Within r2SCAN+rVV10//rev-vdW-DF2, SiH₄ on the Si-terminated tetragonal MoSi₂(112) surface at an initial Mo coverage of 19.4 atoms/nm² (supercell area of 1.24 nm²) (remark: the same calculation in rev-vdW-DF2 missed its lab check on clean surfaces; the surface itself rearranges; it may split as it lands; it binds differently on the clean surface) is found to have a change in adsorption energy relative to the clean surface (positive = weaker binding) of -2.58 eV.